First-principles data

r²SCAN on HSE06 geometries run on alpha-quartz silicon(IV) oxide, carbon–tin defect pair (C_O–Sn_Si), charge -1, spin 1/2, about C1 symmetry, nucleus: O with 2 Si at 1.60 to 1.61 Å, 3.22 Å from the atom with the most spin (remark: in a test radical the isotropic part was over 25% off the all-electron value) finished: isotropic ¹⁷O hyperfine constant A_iso = -5.28 MHz, ¹⁷O anisotropic hfi parameter (A∥ − a)/2 = -1.12 MHz
DD-PBE0 on HSE06 geometries run on monoclinic HfO2 (P21/c), Cr on Hf's site, charge +2, spin 1, about C1 symmetry, nucleus: O with 3 Hf at 2.05 to 2.14 Å, 5.23 Å from the atom with the most spin (remark: a lower, rearranged state exists) finished: isotropic ¹⁷O hyperfine constant A_iso = -6.72 MHz, ¹⁷O anisotropic hfi parameter (A∥ − a)/2 = -8.09 MHz, oxygen-17 quadrupole coupling constant (QCC) = -0.86 MHz, spin density integrated over the atom's Voronoi cell = 0.095 electrons
HSE06 run on sapphire (aluminum(III) oxide), iron interstitial (Feᵢ), charge +3, spin 1/2, about Ci symmetry, nucleus: O with 1 Fe at 1.89 Å and 4 Al at 1.90 to 2.14 Å, 1.89 Å from the atom with the most spin, mean of 2 alike finished: isotropic ¹⁷O hyperfine constant A_iso = -0.79 MHz, ¹⁷O anisotropic hfi parameter (A∥ − a)/2 = -2.67 MHz, spin density integrated over the atom's Voronoi cell = -0.003 electrons, atomic p spin population ρp (PAW sphere) = -0.005 electrons